LAK gives CsNaHgSe2 in I-4m2 a formation energy of -0.90 eV/atom.
r2SCAN+rVV10 gives In3Al2P4As in Imm2 (remark: doubtful: it includes the strain energy of another functional's geometry) a formation energy of -0.47 eV/atom.
PBEsol gives Hf₂Nb₂Si₄TaTi in P2/m, No. 10 a formation energy of -0.82 eV/atom.
LDA predicts that AgAuSc in I4mm, No. 107 has a formation energy of -0.65 eV/atom.
PBEsol gives Mn3HgSe2Te2 in P3m1 (remark: not the ground state) a formation energy of -0.04 eV/atom.
MACE-MPA-0 (machine-learned potential) gives Ge₂Ni₂PdRu in P4mm, No. 99 a formation energy of -0.31 eV/atom.
r2SCAN+SOC predicts that MoSn₂Te₈W in P3m1, No. 156 (remark: doubtful: it includes the strain energy of another functional's geometry) has a formation energy of 0.01 eV/atom.
HSE06 gives CdSeTe₄Zn₄ in R3m, No. 160 a formation energy of -0.63 eV/atom.
PBEsol+D3(BJ) gives MgAg2GeS4 in I-4 a formation energy of -0.59 eV/atom.
r2SCAN gives Cd₃In₂S₈Zn₂ in F222, No. 22 a formation energy of -0.83 eV/atom.
PBEsol gives F₆InSb in R3̄, No. 148 a formation energy of -2.36 eV/atom.
r2SCAN predicts that Ag₃Pt in P4/mmm, No. 123 has a formation energy of -0.01 eV/atom.
HSE06 gives BiO₄P in Cmcm, No. 63 a formation energy of -1.98 eV/atom. In experiments on BiO4P (monoclinic, P21/c), the formation enthalpy is -1173 kJ/mol.
optB86b-vdW predicts that CdSSe₄Zn₄ in R3m, No. 160 (remark: doubtful: it includes the strain energy of another functional's geometry) has a formation energy of -0.67 eV/atom.
RPA@r2SCAN gives Ti2Cu3Ag in P-6m2 a formation energy of -0.01 eV/atom.
LDA gives NiPtAl2 in Fm-3m a formation energy of -0.83 eV/atom.
LDA predicts that AlAuMoTi in Pmmm, No. 47 (remark: doubtful: it includes the strain energy of another functional's geometry) has a formation energy of -0.41 eV/atom.
RPA@r2SCAN gives Hf₂RhZr in P4/mmm, No. 123 a formation energy of -0.43 eV/atom.
PET-OMat-S (machine-learned potential) predicts that Nb3C2As in P63/mmc has a formation energy of -0.58 eV/atom.
r2SCAN gives Ba3Sr3SSe3Te2 in Cm a formation energy of -2.26 eV/atom.
MACE-MPA-0 (machine-learned potential) gives Hf₂N₄NbZr in P3m1, No. 156 a formation energy of -1.60 eV/atom.
r2SCAN+SOC predicts that Br₂F₄HfK₂ in C2/m, No. 12 has a formation energy of -3.11 eV/atom.
PET-OMAD-S (machine-learned potential) predicts that Mg₂PtSi₂ in P4/mbm, No. 127 has a formation energy of -0.53 eV/atom.
r2SCAN gives Al₄CuInO₈ in F4̄3m, No. 216 a formation energy of -2.66 eV/atom.
PET-MAD-S 1.6+D3(BJ) (machine-learned potential) gives Al₄BrClI₂Te₄ in P1, No. 1 a formation energy of -0.90 eV/atom.
PBEsol gives RuCo2NiSi8 in P4/mmm a formation energy of -0.50 eV/atom.
PBEsol predicts that CdO₄Zn₃ in R3̄m, No. 166 has a formation energy of -1.26 eV/atom.
SevenNet-l3i5 (machine-learned potential) predicts that Li3Lu3Zn2Ag in P-62m has a formation energy of -0.24 eV/atom.
r2SCAN gives AlNi₂Sr in R3̄m, No. 166 a formation energy of -0.33 eV/atom.
PBEsol gives SrCaZnGa in Amm2 a formation energy of -0.30 eV/atom.
rSCAN predicts that Mg₃PbSe₂Te₂ in Amm2, No. 38 (remark: doubtful: it includes the strain energy of another functional's geometry) has a formation energy of -1.02 eV/atom.
MS2 predicts that AgNiScSn in F4̄3m, No. 216 has a formation energy of -0.41 eV/atom.